uncovered (110) face of tungsten, W atom (in C5O5W; bonded to 5 C, and to 3 W of the surface) of the adsorbed product of the step W(CO)6 → W(CO)5* + CO*, adsorbed at an areal density of 0.88/nm² by r2SCAN on r2SCAN+rVV10 geometries (remark: the product may have lower forms) -> Bader charge of W (ground state) 1.22 e, Bader charge of W (with the core hole, counting its charge) 0.80 e, adsorbate's gain of Bader electrons with the core hole (which overstates the charge transfer) 1.09